Formula  Functional  Bader charge on the adsorbate (net) [e]  ΔΦ<sub>ads</sub> at an area of 1.03 nm² per adsorbate [eV]  Highest harmonic wavenumber of the adsorbate [cm^-1]
cyclic CH(O)CHCH<sub>2</sub>CH<sub>2</sub>CHCH adsorbed on the Ir(111) surface  rev-vdW-DF2  -0.43  -1.05  3023